{"formula": "NiCuAl2", "sg": "Fm-3m", "case": "Au substituting for Cu, 1 in 8", "xc": "BLYP", "density of states within about 0.4 eV of the Fermi energy [states/eV per atom]": 0.237}
{"formula": "AlSb (aluminum antimonide)", "sg": "Cm", "case": "(010) surface plane, 8.0 Å film", "xc": "WC", "electron work function [eV]": 4.3, "experimental value": "AlSb (zincblende, F-43m): work function 4.86 eV"}
{"formula": "TaNbO5", "sg": "C2", "case": "N substituting for O (site 2 of 6), 10% N", "xc": "hybrid DFT (HSE06)", "remark": "doubtful", "calculated largest Eg near the Fermi energy [eV]": 1.559}
{"formula": "MnAl2", "sg": "Cmcm", "case": "Pb substituting for Al (next to 6 Al and 6 Mn), 1 in 24", "xc": "DFT (r2SCAN)", "remark": "not the ground state", "density of states within about 0.4 eV of the Fermi energy [states/eV per atom]": 0.453, "near-EF spin polarization [%]": -24.89, "cell spin magnetic moment [Bohr magnetons]": 29.35, "largest local magnetic moment (spin contribution) [Bohr magnetons]": 2.923}
{"formula": "Co5RuGe2Si", "sg": "Amm2", "xc": "hybrid DFT (HSE06)", "remark": "doubtful: it relaxed to a cell whose proportions differ from the given one's by over 8%", "formation energy [eV/atom]": -0.3}
{"formula": "LaAg3Al", "sg": "I4mm", "case": "(100) surface plane, 6.4 Å film", "xc": "hybrid DFT (HSE06)", "remark": "doubtful: it includes the strain energy of another functional's geometry", "surface energy per unit area [J m⁻²]": 0.9}
{"formula": "YSc4Hf", "sg": "Amm2", "case": "(010) surface plane, 9.8 Å film", "xc": "hybrid DFT (HSE06)", "electron work function [eV]": 3.2}
{"formula": "Ni3CuAl2", "sg": "Cmmm", "case": "(100) surface plane, 3.5 Å film", "xc": "DFT (PBEsol)", "surface energy per unit area [J m⁻²]": 2.3}
{"formula": "YScN2", "sg": "I4_1/amd", "case": "(001) surface plane, 9.3 Å film", "xc": "MS2", "calculated VBM–CBM gap [eV]": 0.4}
{"formula": "Zr3TaSi2", "sg": "Fmm2", "case": "(110) surface, 4.5 Å film", "xc": "DFT (r2SCAN)", "electron work function [eV]": 3.6}
{"formula": "HfZrSSe3", "sg": "Cm", "xc": "r2SCAN+D3(BJ)", "formation energy [eV/atom]": -1.6}
{"formula": "MgCdTe2", "sg": "Cm", "case": "(010) surface plane, 11.4 Å film", "xc": "BLYP", "remark": "doubtful: it includes the strain energy of another functional's geometry", "surface energy per unit area [J m⁻²]": 0.2}
{"formula": "AgGeAsO5", "sg": "C2/c", "case": "neutral O vacancy (site 2 of 3), 32-atom cell, from the pure elements", "xc": "MACE-MPA-0 (machine-learned potential)", "formation energy [eV]": 1.8}
{"formula": "TaCu2Al", "sg": "P4mm", "case": "(110) surface plane, 4.0 Å film", "xc": "WC", "density of states within about 0.2 eV of the Fermi energy [states/eV per atom]": 0.725}
{"formula": "CeO", "sg": "Fm-3m", "xc": "MACE-MPA-0 (machine-learned potential)", "formation energy [eV/atom]": -3.0}
{"formula": "La3Ir2PtSn3", "sg": "P-62m", "case": "(10-10) surface plane, 19.4 Å film", "xc": "HSE12s", "density of states within about 0.2 eV of the Fermi energy [states/eV per atom]": 0.423}
{"formula": "monoclinic tungsten diphosphide", "case": "vanadium atom occupying a W lattice site, 8.33% V", "xc": "DFT (PBEsol)", "density of states within about 0.4 eV of the Fermi energy [states/eV per atom]": 0.326}
{"formula": "Sc3ZnGa3Ge2", "sg": "P-62m", "case": "(10-10) surface plane, 17.6 Å film", "xc": "hybrid DFT (HSE06)", "remark": "doubtful: it includes the strain energy of another functional's geometry", "surface energy per unit area [J m⁻²]": 1.0}
{"formula": "Ca2IrSn8", "sg": "P4/mmm", "case": "neutral Sn vacancy defect (site 1 of 3), 33-atom cell", "xc": "DFT (r2SCAN)", "mean outward relaxation of the nearest neighbours around the defect [Å]": -0.062, "displacement d_max of the most displaced host atom [Å]": 0.217}
{"formula": "FeCo5", "sg": "P4/mmm", "xc": "TM", "density of states within about 0.2 eV of the Fermi energy [states/eV per atom]": 0.891, "near-EF spin polarization [%]": -64.13, "largest local magnetic moment (spin contribution) [Bohr magnetons]": 2.484}
{"formula": "Ru4Rh5", "sg": "I4/mmm", "case": "(110) surface plane, 11.3 Å film", "xc": "r2SCAN+rVV10", "remark": "doubtful: it includes the strain energy of another functional's geometry", "surface energy per unit area [J m⁻²]": 3.7}
{"formula": "MoPt", "sg": "P4/mmm", "case": "(101) surface plane, 6.8 Å film", "xc": "DFT (LDA)", "density of states within about 0.2 eV of the Fermi energy [states/eV per atom]": 1.163}
{"formula": "LaYNi2Ge4", "sg": "Amm2", "case": "(110) surface plane, 4.4 Å film", "xc": "DFT (r2SCAN)", "surface energy per unit area [J m⁻²]": 1.3}
{"formula": "rhombohedral lanthanum aluminate", "case": "Mo atom occupying an Al lattice site, 1 in 8", "xc": "hybrid DFT (HSE06)", "remark": "doubtful", "calculated largest Eg near the Fermi energy [eV]": 3.088, "experimental value": "undoped LaAlO3 (perovskite, R-3c): band gap 5.6 eV"}